First-principles data

HfTeS (P2/m), temperature: 600, doping: 20 by scattering in proportion to the density of states in r2SCAN with spin-orbit coupling -> Seebeck coefficient α with DOS-proportional scattering at an n-type carrier density of 10²⁰ cm⁻³ and 600 K 108 μV K⁻¹, Seebeck coefficient at 600 K and a hole concentration of 10²⁰ cm⁻³ (scattering rate proportional to the DOS) 76 μV K⁻¹
BaBi3Ge3As5O24 (P3) by DFT-HSE06 -> net magnetization 0.00 μB per atom
Heusler Co2SnTa by DFT-r2SCAN -> rigidity modulus 91 GPa, Young's modulus 238 GPa
GaAl4As5 (Cmc21) by DFT-HSE06 -> net magnetization 0.00 μB per atom